Computed values

monoclinic C2Ge2Si3Ta (space group Pm) was studied in LAK, where its density of electronic states g(E) within roughly 0.2 eV on either side of the Fermi level equals 0.272 states/eV per atom.

Within PET-OMAD-S+D3(BJ) (machine-learned potential), tetragonal PZT 50/50 (space group P4mm) (under uniaxial strain of -3% in the [110] direction) (remark: doubtful: it relaxed to a cell whose proportions differ from the given one's by over 8%) is found to have a strain energy of 6.785 meV atom⁻¹ and a uniaxial normal stress (compression negative) of -5.474 GPa.

Within SevenNet-0 (machine-learned potential), orthorhombic WMoN2 (tungsten molybdenum nitride) (space group Pmm2) ((010) biaxial strain, ε = -1%) is found to have a V/N of 10.3 Å3/atom.

Within MACE-MPA-0 (machine-learned potential), trigonal CdSSeZn (space group P3m1) ((11-20) biaxial strain, ε = +1.5%) is found to have a V/N of 25.4 Å3/atom.